DFT results

Formula & Symmetry & Case & Method & Remark & ¹¹⁵In isotropic hyperfine constant [MHz] & ¹¹⁵In dipolar hyperfine coupling T (A∥ = A$_{iso}$ + 2T) [MHz] \\
\hline
InGaZnO$_{4}$ & P2/m & Sn$_{\mathrm{In}}$-Zn$_{\mathrm{Ga}}$, Ga and Zn ordered in rows, charge +1, spin 1/2, on the In site with 6 O at a mean 2.19 Å, about Cs symmetry, nucleus: In with 6 O at 2.15 to 2.25 Å, 3.14 Å from the atom with the most spin & r2SCAN on HSE06 geometries & the isotropic part lacks core polarization & -19.0 & -0.36 \\
bixbyite In2O3 & Ia-3 & Ni on In's site, charge -1, spin 1, on the In site with 6 O at a mean 2.18 Å, about S6 symmetry, nucleus: In with 6 O at 2.11 to 2.25 Å, 3.81 Å from the atom with the most spin, mean of 6 alike & r2SCAN on HSE06 geometries & the isotropic part lacks core polarization & 8.08 & 0.68 \\